Simulation summary

r²SCAN+rVV10 run on hydrogenated silicon nitride glass (SiN:H, H atomic fraction 20%) represented by Si₄₄N₆₂H₂₆, one He atom, TS structure at one cell's bottleneck, ring: 6 Si and 6 N, center to nearest atom of undisturbed glass: 1.3 Å, shortest contact: He–H 1.67 Å (remark: the glass is a bond-switching model) finished: Bader charge of He = -0.05 e, largest displacement of an atom of the glass = 0.41 Å, strain energy of the glass = 0.23 eV
ωB97M-V//ωB97X-D3(BJ) run on gas-phase dissociative ionization e⁻ + S(OH)(OEt) → S(OH) + OEt⁺ (rearranged) + 2 e⁻ (remark: not checked against measurements) finished: thermochemical threshold energy at 0 K = 9.00 eV